First-principles data

| formula | space group | case | functional | remark | highest Γ-point phonon frequency [1/cm] |
|---|---|---|---|---|---|
| Cd1 Hg1 S2 | P3m1, no. 156 | ε_biax = +2.4% in the (101̄0) plane | PET-MAD-S 1.6 (machine-learned potential) | without LO-TO splitting | 282 |
| Mo1 S2 Se2 W1 | P6̄m2, no. 187 | uniaxial strain ε = +2% along [11̄00] | GFN1-xTB (tight binding) | without LO-TO splitting | 430 |
| Nb1 Ru3 Ta1 Ti1 | Pmm2, no. 25 | - | PET-OMAD-S (machine-learned potential) | without LO-TO splitting | 290 |
| lead zirconium oxide | P4mm, no. 99 | same cell size and shape as PbTiO₃ | DFT (PBEsol) | without LO-TO splitting | 728 |
| Ag1 Li3 | Fm3̄m, no. 225 | - | r2SCAN+D4 | doubtful; without LO-TO splitting | 308 |
| Sc5VN6 | P-3m1 | - | PET-OMat-S (machine-learned potential) | without LO-TO splitting | 634 |
| NbW | Cmmm | on the lattice of VW | SevenNet-l3i5 (machine-learned potential) | without LO-TO splitting | 245 |
| Cd1 Ti2 | I4/mmm, no. 139 | same cell size and shape as Hf₂Cd | DFT (PBE) | without LO-TO splitting | 225 |
| Pt2Mo-type VNi₂ | Immm, no. 71 | uniaxial strain ε = -2% along [100] | PET-OMAD-S (machine-learned potential) | without LO-TO splitting | 285 |
| MnCo5Pd2 | P3m1 | - | MACE-MPA-0 (machine-learned potential) | without LO-TO splitting | 244 |
| HfTiN2 | P-6m2 | - | PET-OMAD-S (machine-learned potential) | without LO-TO splitting | 681 |
| Al1 As2 Ga2 P1 | Pm, no. 6 | - | DFT (PBE) | without LO-TO splitting | 401 |
| C4 Mo3 Si2 Zr3 | P3̄m1, no. 164 | - | SevenNet-l3i5 (machine-learned potential) | without LO-TO splitting | 640 |
| Ba2 H3 N1 Se6 | P6̄2m, no. 189 | - | DFT (PBE) | without LO-TO splitting | 2265 |
| K1 O6 Pb2 Y1 | I4̄2m, no. 121 | - | MACE-MPA-0+D3(BJ) (machine-learned potential) | without LO-TO splitting | 611 |
| Fe3CoB4 | Imm2 | - | MACE-MPA-0 (machine-learned potential) | without LO-TO splitting | 772 |
| Hf1 N2 Zr1 | P4/mmm, no. 123 | 9 GPa | DFT (PBE) | without LO-TO splitting | 543 |
| Ge3 Si1 | P3m1, no. 156 | - | DFT (PBE) | without LO-TO splitting | 382 |
| As1 Cu1 Na1 | P6₃/mmc, no. 194 | - | SevenNet-l3i5 (machine-learned potential) | without LO-TO splitting | 231 |
| lithium orthothiophosphate | I4̄2m, no. 121 | - | PET-OMat-S (machine-learned potential) | without LO-TO splitting | 518 |
| hcp cadmium metal | - | - | DFT (PBE) | without LO-TO splitting | 88 |
| Si3 Sn1 | P4̄m2, no. 115 | ε_biax = -0.8% in the (001) plane | MACE-MPA-0 (machine-learned potential) | without LO-TO splitting | 402 |
| Cd3 Sb2 | Pn3̄m, no. 224 | - | PET-OMat-S (machine-learned potential) | without LO-TO splitting | 122 |
| half-Heusler HfNiSi | - | - | LAK | without LO-TO splitting | 304 |